DFT results

GaF3(01-12) at its fivefold site, ligand transfer F* + SiHCl(CH3)2 → Cl* + SiHF(CH3)2, which hands Cl to a top Ga atom (originally bonded to 5 F), cell area 2.01 nm² / RPBE//r2SCAN+rVV10 (remark: not checked against measurements; the ligand ends on another atom) / reaction energy from the strongest-bound state located to the separated products: 0.37 eV
wurtzite aluminum nitride, Sc dopant on an Al site adjacent to a Ti dopant on an Al site, charge -1, spin 1, about Cs symmetry, nucleus: Al with 4 N at 1.84 to 1.90 Å, 3.16 Å from the atom with the most spin, mean of 2 alike / DD-PBE0 on HSE06 geometries / aluminum-27 nuclear quadrupole coupling eQV_zz/h: -3.57 MHz / local spin population from Voronoi analysis: 0.006 electrons